SiTe in Cm by r2SCAN+rVV10 -> average Bader volume per Si atom 17.9 Å³, average Bader volume per Te atom 43.6 Å³
Na2MnSiO4 in Pc by r2SCAN+U -> elastic stiffness C44 36.4 GPa, elastic stiffness C55 40.0 GPa, elastic stiffness C66 23.8 GPa, elastic stiffness C15 -0.5 GPa, elastic stiffness C25 -1.5 GPa, elastic stiffness C35 0.7 GPa